Simulation summary

Task: estimate the HSE06 result for BaSr2S3 in C2/c.
Answer: average distance between S and its 6 nearest neighbours 3.084 Å